a-InGaZnO$_4$ (low density, 4.75 g/cc), O atom (bonded to 2 In and 1 Zn; 3.92 Å from the defect) at an O vacancy holding two H (charge +2; as one H on metal and a hydroxyl; the missing O was bonded to 2 In and 1 Ga; nearest metals Ga at 1.7 Å, In at 2.0 Å, In at 2.4 Å, Ga at 3.3 Å and Zn at 3.8 Å) | r²SCAN (remark: not checked against measurements; a learned potential made the glass; without the cell's charged background, about 0.2 eV higher per unit of positive charge; with the core hole its sign may differ) | initial-state O 1s core-level shift (CLS) from the mean O binding energy in the defect-free film 0.31 eV | initial-state O 1s core-level binding energy shift relative to the same atom in the defect-free structure 0.42 eV